Simulation summary

crystal & symmetry & theory & result \\
\hline
TiCu5Zn6 & Immm & r²SCAN & NN Cu–Zn separation 2.48 angstrom; NN Ti–Cu separation 2.65 angstrom \\
Fe$_{2}$CaTlBr$_{8}$ & P1 & r²SCAN+U+rVV10 & NN Fe–Br separation 2.32 angstrom; NN Ca–Br separation 2.82 angstrom; NN Tl–Br separation 3.24 angstrom \\
Mg$_{2}$Y$_{3}$Ca & P4/mmm & r²SCAN & NN Y–Mg separation 3.27 angstrom; NN Ca–Y separation 3.80 angstrom \\
Cu$_{4}$Ca$_{2}$SbAs$_{3}$ & P$\bar{4}$m2 & r²SCAN & NN Cu–As separation 2.35 angstrom; NN Cu–Sb separation 2.59 angstrom; NN Ca–As separation 3.15 angstrom \\